First-principles data

r²SCAN+rVV10 run on WCp2H2 adsorbed on bare Cu(111), coverage 1.14 per nm², intact (remark: this method missed its lab check) finished: adsorption energy (negative if bound) = -1.37 eV
PBEsol run on AlN(10-10) surface with each top-layer Al capped by one NH2 and each top-layer N by one H, band of the bend of NH bonded to Al and Si (the higher in wavenumber of 2 such; one mode per cell) at the reacting site after the step N-H* + SiMe3(NMe2) → N-SiMe3* + HNMe2, in-plane cell area of 0.9 nm² (remark: the product may have lower forms) finished: harmonic wavenumber = 1157 cm-1